Calculated properties

[optB88-vdW on rev-vdW-DF2 geometries] bare CoSi2(111), ending in a Si-Co-Si trilayer, ordered monolayer of the phosphonic acid C8H19O3P (R-PO(OH)2 → RPO3H* + ½ H2, R = octyl), 3.28 × 10¹⁴ molecules/cm², 2 per cell (remark: not checked against measurements; noisy by about 0.05 eV): surface work function prior to functionalisation = 5.32 eV